Calculated properties

1. Hf5Mo4 (P-3m1, no. 164): WC formation energy -0.04 eV/atom
2. AgCuSe (P6_3/mmc, no. 194): PET-MAD-S 1.6 (machine-learned potential) (remark: without LO-TO splitting) top zone-centre optical mode 183 1/cm
3. CaVF5 (Immm, no. 71): SevenNet-0 (machine-learned potential) (remark: not the ground state) average volume per atom 15.6 Å³/atom
4. PbBr4 (C2/c, no. 15), at 8 GPa: QSGW computed min. direct gap 2.702 eV